formula & functional & shortest Sr-C distance to the leaving ligand in the reactant [Å] & longest Sr-C bond length to the leaving ligand in the reactant [Å] & Σ(Wiberg-Mayer bond orders) to the leaving ligand & q_Bader(leaving ligand) in the reactant [e] & unrelaxed electronic dissociation energy [kJ/mol] \\
\hline
gas-phase reaction Sr(MeCp)2 → Sr(MeCp) + MeCp & PBE0-D3(BJ) & 2.767 & 2.779 & 0.35 & -0.76 & 376 \\